Calculations on the cesium barium tin iodide Cs12BaSn5I12 (space group P3m1) (wavelength: 555, thickness: 200) with r2SCAN, from the optical spectrum yield a plasma energy of the free electrons of 2.03 eV.
With r2SCAN, from the optical spectrum, we obtain for the calcium titanium oxide CaTi2O4 (space group Cmcm) a plasma energy of the free electrons of 2.01 eV.
With r2SCAN, from the optical spectrum, we obtain for the strontium tantalum oxide SrTa3O8 (space group Amm2) a plasma energy of the free electrons of 2.55 eV.
With r2SCAN, from the optical spectrum, we obtain for Mg8Ti4C2O9N (space group P-3m1) a plasma energy of the free electrons of 2.97 eV.
With r2SCAN, from the optical spectrum, we obtain for B2 WMo a plasma energy of the free electrons of 7.17 eV.
With r2SCAN, from the optical spectrum, we obtain for Ge4O7F (space group Imm2) a plasma energy of the free electrons of 3.29 eV.
Calculations on Ge2Se3 (space group R-3m) with r2SCAN, from the optical spectrum yield a plasma energy of the free electrons of 4.11 eV.
Calculations on intermetallic Pd3CuZn5 (space group C2/m) with r2SCAN, from the optical spectrum yield a plasma energy of the free electrons of 6.54 eV.